Simulation summary

With DFT (r2SCAN), we obtain for InP (F-43m) at 6.25% B occupancy of the In site (1.2×10²¹ B atoms per cm³) (periodically arranged neutral impurities, cell dimensions from r2SCAN+rVV10 for the undoped crystal, no spin-orbit interaction) (remark: not checked against measurements) a scattering potential of the dopant for conduction electrons (product of cell volume and r.m.s. matrix element, wave vector change 1.07 Å⁻¹, 0.81 eV from the band edge) of 57 eV Å³.
Calculations on BAs (F-43m) with Ge replacing 1.56% of the B atoms (5.7×10²⁰ cm⁻³) (neutral dopants on a regular lattice, r2SCAN cell of the dopant-free crystal, SOC off) with TASK on r²SCAN geometries (remark: not checked against measurements) yield a scattering potential of the dopant for conduction electrons (product of cell volume and r.m.s. matrix element, wave vector change 0.66 Å⁻¹, 0.01 eV from the band edge) of 14 eV Å³.
With TASK on r²SCAN geometries, we obtain for wurtzite CdSe (P63mc) with I on 1.39% of the Se sites (2.4×10²⁰ cm⁻³) (periodic array of neutral dopants, at the undoped r2SCAN+rVV10 lattice, no spin-orbit coupling) (remark: not checked against measurements) a scattering potential of the dopant for conduction electrons (product of cell volume and r.m.s. matrix element, wave vector change 0.30 Å⁻¹, 0.56 eV from the band edge) of 130 eV Å³.
Calculations on GaSb (F-43m) with B on 3.12% of the Ga sites (5.5×10²⁰ cm⁻³) (periodic array of neutral dopants, at the undoped r2SCAN+rVV10 lattice, no spin-orbit coupling) with LAK on r²SCAN geometries (remark: not checked against measurements) yield a scattering potential of the dopant for conduction electrons (product of cell volume and r.m.s. matrix element, wave vector change 0.89 Å⁻¹, 0.14 eV from the band edge) of 110 eV Å³.